First-principles data

Task: estimate the r2SCAN+D3(BJ) result for C$_{10}$H$_{10}$Cl$_{4}$N$_{2}$Pt (space group C2/m) (at 1.5 GPa) (remark: without LO-TO splitting).
Answer: top zone-centre optical mode 3259 cm⁻¹

Q: What does HSE06+D3 give for C$_{4}$H$_{12}$P$_{10}$S$_{8}$ (space group P$\bar{1}$) (at 2 GPa)?
A: The computed band-gap energy is 1.1 eV.

Q: What does DFT-HSE06 give for LiBaCoH$_{6}$ (space group F$\bar{4}$3m)?
A: The computed smallest direct gap is 4.390 eV.

Q: What does DFT-PBEsol give for CdGa4Sb4Se (space group R3m) (+0.8% biaxial strain in the (0001) plane)?
A: The strain energy is 1.077 meV/atom and the average in-plane stress (σ$_{xx}$ + σ$_{yy}$)/2 (tensile > 0) is 0.860 GPa.

Q: What does DFT-HSE06 give for Mg$_{2}$CdZnSe$_{4}$ (space group I$\bar{4}$2m)?
A: The computed smallest direct gap is 2.688 eV.

Task: estimate the DFT-r2SCAN result for AcCd2BiO6 (space group R3) (R3 order with 40% unlike pairs).
Answer: atomic volume 15 Å³ per atom

Q: What does MGGAC give for AgCoF$_{4}$ (space group Cmmm)?
A: The magnetic moment is 0.0 Bohr magnetons per atom.

Task: estimate the mBEEF result for La$_{3}$RhZn$_{3}$Sn$_{2}$ (space group P$\bar{6}$2m).
Answer: density of states within about 0.2 eV of the Fermi energy 0.376 states/eV per atom

Task: estimate the DFT-PBEsol result for LiLa$_{2}$FeO$_{6}$ (space group R$\bar{3}$) (-1% biaxial strain in the (11-20) plane) (remark: not the ground state).
Answer: atomic volume 11 Å³ per atom

Task: estimate the DFT-PBEsol result for MgTe (space group P4$_{2}$/mnm) (+0.5% uniaxial strain along [100]).
Answer: strong-absorption onset (α = 10 μm⁻¹) 3.305 eV, optical reflectance for 589 nm light 21.01 %, RI at 589 nm 2.693, Im(ñ) at 589 nm 0.000, RI at 193 nm 1.418 and Im(ñ) at 193 nm 2.336

Task: estimate the r2SCAN+D3(BJ) result for B8 AlAs.
Answer: density of states within about 0.2 eV of the Fermi energy 0.149 states/eV per atom

Q: What does r2SCAN+rVV10 give for SnP$_{4}$S$_{7}$ (space group P$\bar{3}$m1)?
A: The ρ is 3.514 g/cm³, the average nearest-neighbor distance ⟨d$_{NN}$⟩ is 2.446 Å, the a-axis lattice constant is 3.364 Å, the cell parameter along the c axis is 22.51 Å and the ⟨d⟩ from the P site to its 6 NNs is 2.408 Å.

Q: What does PET-OMat-S (machine-learned potential) give for TaW$_{2}$CN$_{2}$ (space group P3m1) (remark: without LO-TO splitting)?
A: The top zone-centre optical mode is 702 cm⁻¹.

Q: What does r2SCAN+rVV10 give for Ge$_{3}$Te$_{4}$ (space group R$\bar{3}$m) (at 1 GPa)?
A: The a-axis lattice constant is 3.979 Å, the cell parameter along the c axis is 40.98 Å, the ρ is 6.458 g/cm³, the average nearest-neighbor distance ⟨d$_{NN}$⟩ is 2.810 Å, the minimum first-shell coordination distance d$_{min}$ of Ge is 2.764 Å and the longest Ge–X distance (X = first-shell neighbor) is 3.049 Å.

Task: estimate the DFT-r2SCAN result for BaCuO$_{2}$ (space group P4/nmm) (remark: doubtful).
Answer: cell parameter along the c axis 7.804 Å

Q: What does DFT-PBEsol give for BaPb$_{2}$Te$_{3}$ (space group P$\bar{3}$m1)?
A: The computed smallest direct gap is 1.141 eV.